Calculated properties

Calculations on the orthorhombic PSSc (1 0 3) surface [Pnma] with r2SCAN yield a work function Φ of 4.49 eV.

With r2SCAN, we obtain for the (112) surface of WCoP [Pnma] (no spin) an E_surf of 1.96 J/m^2.